DFT results

crystal, space group, method, result
InTiVCl6, C2/c, r2SCAN+U+rVV10, distance to the next valence band of its spin 0.00 eV
monoclinic Li2SrNpF8, C2, r2SCAN meta-GGA, distance to the next valence band of its spin 0.08 eV; distance to the valence top of the other spin 2.70 eV
MnSn2Te3, Pnma, r2SCAN+rVV10, distance to the next valence band of its spin 0.00 eV
monoclinic ZnCoAs2O7, P2_1/c, r2SCAN+U, distance to the next valence band of its spin 0.00 eV
monoclinic CrNbI6, Cm, r2SCAN+U+rVV10, distance to the next valence band of its spin 0.11 eV
monoclinic SrPu2O8, C2/m, r2SCAN meta-GGA, distance to the next valence band of its spin 0.17 eV
monoclinic Rb3Ca2UTe6, C2/m, r2SCAN+rVV10, distance to the next valence band of its spin 0.00 eV
monoclinic FeAl2Br8, C2/m, r2SCAN+U+rVV10, distance to the next valence band of its spin 0.01 eV
rhombohedral Li3SrCrN3, R-3, r2SCAN meta-GGA, distance to the next valence band of its spin 0.06 eV
triclinic C10H10Cl10Cu3N2, P-1, r2SCAN+rVV10, distance to the next valence band of its spin 0.09 eV; distance to the valence top of the other spin 0.02 eV
NaCa2PbCl8, P2/m, r2SCAN+rVV10, distance to the next valence band of its spin 0.62 eV
Li2MnIrO6, C2, r2SCAN+U, distance to the next valence band of its spin 0.29 eV